compound, case, method, remark, "adsorption energy for molecular (undissociated) adsorption, negative if favourable [eV]"
bare W(110) surface, "HfCl4 adsorbed on a full inhibitor layer of butanethiol (bound by BuSH → C4H9S* + ½ H2; 6.1 per nm²), supercell area of 1.48 nm²", rev-vdW-DF2//r2SCAN+rVV10, not checked against measurements, -0.28
bare TiN(100) surface, "MoCl5 adsorbed on a full inhibitor layer of acetone (bound by acetone → C3H5O* + ½ H2; 3.4 per nm²), less one molecule per cell,, supercell area of 1.78 nm²", rev-vdW-DF2//r2SCAN+rVV10, not checked against measurements, -3.45
"methylated a-SiO2 representing SiOCH, with surface densities of 2.8 nm⁻² for Si-CH3 and 1.4 nm⁻² for OH", "dicarbonyl(cyclopentadienyl)cobalt adsorbed on a full inhibitor layer of acetic acid (bound by AcOH + OH* → C2H3O2* + H2O; 0.7 per nm²), supercell area of 1.45 nm²", HSE06-D3(BJ)//r2SCAN+rVV10, not checked against measurements; one patch of a glass that a learned potential made; the slab may have a lower form, -0.77
"aminated (001) surface of monoclinic HfO2 with bridging NH2 and OH densities of 3.8 and 3.8 nm⁻², respectively", "tetrakis(dimethylamido)hafnium adsorbed, supercell area of 1.06 nm²", HSE06-D3(BJ)//r2SCAN+rVV10, not checked against measurements; crowded by its periodic images; the slab has a lower form, -1.67